Calculated properties

tetragonal CoIr in #123
functional: DFT (PBEsol)
total magnetic moment per atom: 0.54 μB per atom

LaYC2I2 in Cm, sheet, 2 layers
functional: PBE+D3(BJ)
cleavage energy Ecl: 0.26 J/m²

WTe2 in Pmn21, sheet, 3 layers
functional: rev-vdW-DF2
density of states within about 0.2 eV of the Fermi energy: 0.201 states/eV per atom

hexagonal Ge₃Sn₃N₈ in #174
functional: PW91
calculated electronic band gap: 0.80 eV

SnSi11 in P-4m2, neutral Si vacancy (site 6 of 6), 24-atom cell, Sn-rich
functional: PW91
remark: doubtful: it includes the strain energy of another functional's geometry
formation enthalpy: 3.05 eV

(001)-oriented cubic W₄GaS₈ surface in #216, 14.7 Å thick
functional: PW91
remark: doubtful: it includes the strain energy of another functional's geometry
surface energy σ: 0.40 J/m²

(010)-oriented monoclinic MgZn₂S₃ surface in #8, 17.2 Å thick
functional: HSE06@PBE
calculated electronic band gap: 3.86 eV

HfTiO4 in P2/c, (001) surface, 10.1 Å film
functional: WC
electron affinity χ: 3.69 eV

ReCoSi2 in P21, (001) surface, 14.0 Å film
functional: DFT (PBEsol)
density of states within about 0.2 eV of the Fermi energy: 0.614 states/eV per atom

trigonal HfWCN in #156, neutral vacancy on the nitrogen sublattice (V_N), vs. pure elements, 36 atoms/cell
functional: PET-OMAD-S (machine-learned potential)
formation enthalpy: 3.66 eV

body-centered cubic tantalum, neutral vacancy (V_Ta), vs. pure elements, 32 atoms/cell
functional: DFT (PBEsol)
formation enthalpy: 3.04 eV
observed: Ta (Im-3m): vacancy formation energy = 300 kJ/mol

tetragonal Li₄WO₄ in #87
functional: PET-OMat-S (machine-learned potential)
cell volume per atom: 10.7 Å3/atom

ω-zirconium in #191
functional: PW91
density of states within about 0.4 eV of the Fermi energy: 1.030 states/eV per atom

(100)-oriented tetragonal SrCuMnAs₂ surface in #119, 4.0 Å thick
functional: DFT (PBEsol)
density of states within about 0.2 eV of the Fermi energy: 0.269 states/eV per atom
spin polarization near the Fermi level: 93.50 %
largest local magnetic moment (spin contribution): 3.636 μ_B

3R-indium monoselenide
functional: r2SCAN+D3(BJ)
cell volume per atom: 29.6 Å3/atom

B3N2P in P3m1, C substituting for N (site 2 of 2), 1 in 8
functional: revTPSS
density of states within about 0.4 eV of the Fermi energy: 0.042 states/eV per atom

SbVS4 in P-6m2
functional: PBE+D3(BJ)
density of states within about 0.4 eV of the Fermi energy: 0.513 states/eV per atom
spin polarization near the Fermi level: -15.79 %
largest local magnetic moment (spin contribution): 0.774 μ_B

Hf₂TeSeS₂, two-dimensional structure
functional: HSEsol
electron affinity χ: 4.87 eV

(001)-oriented monoclinic zirconium titanate surface in #13, 7.6 Å thick
functional: DFT (PBEsol)
surface energy σ: 1.10 J/m²

Mo2CoS4 in C2/m, (100) surface, 11.3 Å film
functional: DFT (PBEsol)
work function Φ: 3.92 eV

PdNiInSb, (100) film, about 7 Å thick (on the ordered crystal's own axes), with Au for the outermost In
functional: optB86b-vdW
work function Φ: 4.71 eV

(100)-oriented tetragonal LaPt₂GeSi surface in #129, 8.7 Å thick
functional: PW91
work function Φ: 4.06 eV

tetragonal Fe₂PBr in #99
functional: PBE+D3(BJ)
a: 3.497 Å
lattice parameter c: 5.740 Å
mass density: 5.267 g/cm3
avg. NN distance rNN: 2.346 Å
mean interlayer d-spacing: 5.740 Å

(001)-oriented tetragonal Sr₂CuO₄ surface in #139, 12.1 Å thick
functional: DFT-LDA
remark: doubtful
density of states within about 0.2 eV of the Fermi energy: 0.368 states/eV per atom